Simulation summary

According to r2SCAN, AgLa4LiO8 (space group Cmmm) has an effective electron mass in the a direction of 0.81 m_0 and an electron effective mass along c of 0.82 m_0. At the r2SCAN level, Al2Zr3Sc (space group Pnma) shows a net spin moment of 0.00 μB per atom. At the r2SCAN level, Sn5In4Mg4 (space group I4/m) shows a g(EF) of 0.42 per eV per atom. According to r2SCAN, TiInCuS3 (space group Cmcm) has a CIELAB lightness L* of 71, a CIELAB a* of 2, a b* value of 10 and a colour coordinate C* (CIELAB) of 10.